Computed values

| formula | symmetry | case | theory | remark | result |
|---|---|---|---|---|---|
| O vacancy with one H inside, in amorphous InAlO (cation ratio In:Al = 2:1) | - | mean over sites | r2SCAN + transition-state theory | a learned potential made the glass; not checked against measurements; in r2SCAN it would probably ionise first at some sites | log10 rate constant (s⁻¹) at 100 °C for M–H → M′–H transfer over the lowest barrier, q = +1 -3.4; log10 rate constant (s⁻¹) at 250 °C for M–H → M′–H transfer over the lowest barrier, q = +1 1.3; log10 rate constant (s⁻¹) at 400 °C for M–H → M′–H transfer over the lowest barrier, q = +1 4.0 |
| bare α-quartz SiO2(0001), closed by siloxane bridges | - | etch step (*O)3SiF + HF(g) + HF(g) → (*O)2SiF2 + *OH + HF(g) (HF breaking the Si-O back bond, with a second HF as the proton's relay; once the site has reacted with 1 HF), 1.44 nm² cell | rev-vdW-DF2//r2SCAN+rVV10 | not checked against measurements | E_coads (both molecules before reaction, negative when bound) -0.68 eV; ΣE(isolated products) − ΣE(isolated reactants) 0.18 eV; overall reaction energy at the best site identified (reactants and products both separated) -0.34 eV; reaction energy before product desorption (relative to isolated reactants) -0.13 eV |
| amorphous In-Zn oxide (In:Zn = 1:2) | - | O atom (bonded to 3 In and 1 Zn at 2.05 to 2.28 Å), defect-free, quenched sample 6 | LAK on r2SCAN geometries | such values missed their lab check; a learned potential made the glass | ¹⁷O NMR quadrupolar coupling parameter C_Q -2.59 MHz |
| h-boron nitride | P6_3/mmc | substitutional silicon impurity at the boron site paired with a substitutional aluminum impurity at the boron site (Si_{B}–Al_{B}), at the measured lattice, charge 0, spin 1/2, about C1 symmetry, nucleus: N with 2 B at 1.43 to 1.44 Å and 1 Si at 1.71 Å, 1.71 Å from the atom with the most spin | DD-PBE0 on HSE06 geometries | - | isotropic ¹⁴N hfcc 18.5 MHz; nitrogen-14 anisotropic hyperfine parameter (A∥ − a)/2 2.88 MHz; ¹⁴N nuclear quadrupole coupling constant -1.02 MHz; N↑ − N↓ in the atom's Voronoi cell 0.054 electrons |
| In-Ga-Zn oxide (amorphous, 2:1:2 metal atomic ratio) | - | Zn atom (neighbours O at 1.92, 2.00 and 2.02 Å; H at 1.63 Å; nearest metal In at 3.05 Å; 1.63 Å from the defect) at an O vacancy holding one H (charge +1; as H on metal; the missing O was bonded to 3 In and 1 Zn; nearest metals In at 1.8 Å, Zn at 2.0 Å, In at 2.2 Å, Ga at 3.5 Å and Zn at 3.7 Å) | HSE06 on r2SCAN geometries | such values missed their lab check; a learned potential made the glass; includes a lasting rearrangement of the glass | ⁶⁷Zn quadrupolar coupling constant C_Q 18.2 MHz; asymmetry ηQ of the quadrupole coupling tensor 0.75 |
| rutile titania | - | substitutional iron impurity at the titanium site (Fe_{Ti}), net spin 4 μB at charge +2 and 3 μB at charge +1 | HSE06 | one charge is never the lowest (negative U); the spin is unsure; depends on the cell's size; such energies were too low in their lab check | photon energy of vertical emission on electron capture at charge +2, if radiative 2.05 eV |
| MoI4* → MoI3* + I* on Mo(110) already carrying 10.7 × 10¹⁴ NH/cm² | - | 1.12 nm² cell | harmonic transition-state theory on rev-vdW-DF2 | this method missed its lab check on clean surfaces' barriers; the barrier may be far too high, as the path may not begin at the reactant's lowest pose; the layer rearranges into a higher form than its reference, and a lower one may exist; may be too fast, as any rise to the separated fragments isn't counted | log10 of the reactive uptake coefficient at 300 °C, excluding site blocking by the layer 0.0 |
| MgZnO2 (Pmc21) with W on 12.5% of the Zn sites (2.6×10²¹ cm⁻³) | - | ordered alloy, periodic array of neutral dopants, at the undoped r2SCAN lattice, site symmetry m, no spin-orbit coupling | HSE06 on r2SCAN geometries | not checked against measurements; the host is distorted throughout the cell; another form is close in energy, and other methods may prefer it; the valence band edge is ill-defined | computed centroid of the lowest majority-spin in-gap impurity band above the VBM 2.17 eV; computed bottom of the lowest-lying majority-spin impurity band within the bandgap, relative to the VBM 1.65 eV; computed upper band edge of the lowest majority-channel dopant band within the bandgap, referenced to the VBM 2.32 eV; lowest in-gap impurity-band filling (majority spin) 100 %; localisation on the W atom of the lowest majority-spin in-gap impurity band 8 %; W neighbor projection of the lowest majority-spin in-gap impurity band 3 % |